[GGA-PBE] In4PNAs2 [Pm] (remark: doubtful: it includes the strain energy of another functional's geometry): enthalpy of mixing ΔH_mix from the R3m end members In2PAs and In2NAs = 22.15 meV/atom